Calculated properties

Task: estimate the GFN1-xTB (tight binding) result for Ge1 Si1 in Iba2.
Answer: average volume per atom 21 Å3/atom